Sc2Ge2Te5 (P-3m1), bromine substitutional on tellurium (Br_{Te}) (next to 6 Ge), 1/20 substitution; DFT-LDA (remark: doubtful); total spin magnetic moment of the cell 0.000 μB; largest on-site spin moment 0.000 μB
ordered GaP0.5Sb0.5 (P3m1), (11-20) face, film 6.1 angstroms in thickness; DFT-LDA; E_vac − E_CBM 4.90 eV
α-Bi, (0001) face, film 11.6 angstroms in thickness; PBE+D3(BJ); electron work function 4.22 eV [observed: Bi (R-3m): work function 4.4 eV (average over several experimental determinations)]
hexagonal diamond Sn (P63/mmc), (0001) surface, 15.4 Å film, hydrogen-capped; GGA-PBE; slab thickness between the outermost non-H nuclei 12.39 Å; smallest separation between two non-hydrogen atoms 2.856 Å